Simulation summary

When Ti₂W₂GeSi (P4mm) is calculated with r2SCAN, the volumetric mass density is 9.847 g/cm³, the mean distance to the closest neighbouring atom is 2.582 Å, the lattice constant a is 3.691 Å, the lattice constant c is 6.984 Å and the ⟨d⟩ from the W site to its 8 NNs is 2.647 Å.
We ran r²SCAN+rVV10 on Bi2As2STe5 (R3m) and found that its volumetric mass density is 6.885 g/cm³, its mean distance to the closest neighbouring atom is 2.902 Å, its lattice constant a is 4.163 Å, its lattice constant c is 59.69 Å and its ⟨d⟩ from the As site to its 6 NNs is 2.932 Å.
When Mg2Zn2STe3 (Pmm2) is calculated with HSE06, the volumetric mass density is 4.319 g/cm³, the mean distance to the closest neighbouring atom is 2.557 Å, the lattice constant a is 4.298 Å, the lattice parameter b is 8.710 Å, the lattice constant c is 6.103 Å and the ⟨d⟩ from the Zn site to its 4 NNs is 2.609 Å.
We ran PBEsol on HgS (Pmmn) and found that its volumetric mass density is 6.892 g/cm³, its mean distance to the closest neighbouring atom is 2.521 Å, its lattice constant a is 4.187 Å, its lattice parameter b is 13.00 Å, its lattice constant c is 6.180 Å and its ⟨d⟩ from the S site to its 4 NNs is 2.567 Å. Experimentally, HgS (phase not stated) has a density of 8.1 g/cm³.